{"formula": "Ti2CSb", "sg": "R-3m", "case": "neutral Ti vacancy, 28-atom cell", "xc": "PBEsol+U", "density of states within about 0.4 eV of the Fermi level [states/eV per atom]": 0.680}
{"formula": "corundum-type divanadium trioxide", "case": "point defect Sb_V, 1 of 16 replaced", "xc": "GAM", "density of states within about 0.4 eV of the Fermi level [states/eV per atom]": 0.662, "spin polarisation near the Fermi level [%]": 99.51, "net spin moment of the cell [μB]": 30, "largest spin moment on one atom [μB]": 2.037}